First-principles data

r²SCAN+rVV10 shifted to the HSE06 gap gives Y7RhBr12 (R-3) a theoretical absorption onset relative to the band gap of 0.01 eV, a direct absorption onset at α = 10 μm⁻¹ of 0.72 eV, an optical absorption coefficient for vertical transitions at a wavelength of 589 nm of 15 per μm and a limiting efficiency of a 0.5-micrometre-thick solar cell based on the direct absorption spectrum of 13.6 %.
r²SCAN+rVV10 shifted to the HSE06 gap gives Ca2Ba2SbAsO (I4mm, no. 107) a theoretical absorption onset relative to the band gap of 0.02 eV, a direct absorption onset at α = 10 μm⁻¹ of 2.62 eV, an optical absorption coefficient for vertical transitions at a wavelength of 589 nm of 6.4 per μm and a limiting efficiency of a 0.5-micrometre-thick solar cell based on the direct absorption spectrum of 30.2 %.
r²SCAN+U shifted to the HSE06 gap predicts that MnAg2F8 (C2/m, no. 12) has a theoretical absorption onset relative to the band gap of 0.05 eV, a direct absorption onset at α = 10 μm⁻¹ of 2.69 eV, an optical absorption coefficient for vertical transitions at a wavelength of 589 nm of 0.00 per μm and a limiting efficiency of a 0.5-micrometre-thick solar cell based on the direct absorption spectrum of 11.2 %.
r²SCAN+U shifted to the HSE06 gap gives UAg3I2Br6 (C2/m, no. 12) a theoretical absorption onset relative to the band gap of 0.11 eV, a direct absorption onset at α = 10 μm⁻¹ of 1.71 eV, an optical absorption coefficient for vertical transitions at a wavelength of 589 nm of 6.5 per μm and a limiting efficiency of a 0.5-micrometre-thick solar cell based on the direct absorption spectrum of 28.2 %.
r²SCAN+U+rVV10 shifted to the HSE06 gap gives CoAgRbBr5 (C2/c, no. 15) a theoretical absorption onset relative to the band gap of 0.01 eV, a direct absorption onset at α = 10 μm⁻¹ of 0.87 eV, an optical absorption coefficient for vertical transitions at a wavelength of 589 nm of 17 per μm and a limiting efficiency of a 0.5-micrometre-thick solar cell based on the direct absorption spectrum of 27.8 %.
r²SCAN+rVV10 shifted to the HSE06 gap predicts that Pa2LiK3Se6 (C2/m, no. 12) has a theoretical absorption onset relative to the band gap of 0.00 eV, a direct absorption onset at α = 10 μm⁻¹ of 4.33 eV, an optical absorption coefficient for vertical transitions at a wavelength of 589 nm of 0.00 per μm and a limiting efficiency of a 0.5-micrometre-thick solar cell based on the direct absorption spectrum of 10.3 %.
r²SCAN shifted to the HSE06 gap + SOC predicts that Pb2SrSe3 (Immm, no. 71) has a theoretical absorption onset relative to the band gap of 0.08 eV, a direct absorption onset at α = 10 μm⁻¹ of 1.68 eV, an optical absorption coefficient for vertical transitions at a wavelength of 589 nm of 23 per μm and a limiting efficiency of a 0.5-micrometre-thick solar cell based on the direct absorption spectrum of 30.4 %.
r²SCAN+rVV10 shifted to the HSE06 gap predicts that PdSr3As2 (Pnma, no. 62) has a theoretical absorption onset relative to the band gap of 0.03 eV, a direct absorption onset at α = 10 μm⁻¹ of 1.85 eV, an optical absorption coefficient for vertical transitions at a wavelength of 589 nm of 18 per μm and a limiting efficiency of a 0.5-micrometre-thick solar cell based on the direct absorption spectrum of 16.9 %.